Calculated properties

Compound & Space group & System & Method & Volume per atom [Å³/atom] \\
\hline
tetragonal Fe$_{2}$TeS$_{6}$ & #136 & under an applied pressure of 10 GPa & PET-OMat-S (machine-learned potential) & 16.7 \\